Simulation summary

* amorphous SiO2 with a methylated surface, used as a model of SiOCH, having 2.8 Si-CH3 and 1.4 OH per square nanometer, WCl5 adsorbed, 1.45 nm² cell: r2SCAN+rVV10 (remark: one patch of a glass that a learned potential made; the slab may have a lower form) Δμ per cell on adsorption (positive for positive end outward) -0.59 e Å, ΔE_ZPE of adsorption 0.03 eV, harmonic-limit adsorption entropy at 250 °C, 1 bar -187 J/(mol K)
* beta-Si3N4 (0001) with 6.0 OH and 6.0 NH groups per nm², tricarbonyl(cycloheptatriene)molybdenum adsorbed, 1.50 nm² cell: r2SCAN+rVV10 (remark: the slab has a lower form) Δμ per cell on adsorption (positive for positive end outward) 0.73 e Å, ΔE_ZPE of adsorption 0.02 eV, harmonic-limit adsorption entropy at 250 °C, 1 bar -195 J/(mol K)
* clean (0001) surface of ruthenium, diethyl sulfide adsorbed, 1.01 nm² cell: r2SCAN+rVV10 Δμ per cell on adsorption (positive for positive end outward) 0.79 e Å, Φ(with adsorbate) − Φ(without adsorbate) -1.42 eV, ΔE_ZPE of adsorption 0.00 eV, harmonic-limit adsorption entropy at 250 °C, 1 bar -173 J/(mol K)
* bare W(110), (cyclopentadienyl)trimethoxohafnium adsorbed, 1.13 nm² cell: r2SCAN+rVV10 Δμ per cell on adsorption (positive for positive end outward) 0.82 e Å, Φ(with adsorbate) − Φ(without adsorbate) -1.32 eV, ΔE_ZPE of adsorption 0.07 eV, harmonic-limit adsorption entropy at 250 °C, 1 bar -292 J/(mol K)